Simulation summary

Compound; Space group; Functional; Electron effective mass m* [mₑ]
tetragonal In₂Al₃AgSe₈; P-4; r2SCAN meta-GGA; 0.21
tetragonal BiAgOSe; P4/nmm; HSEsol+SOC; 0.18
tetragonal MnCu₂SiS₄; I-42m; DFT (PBEsol); 1.65
trigonal InCaCsBr₆; P312; DFT (PBEsol); 0.68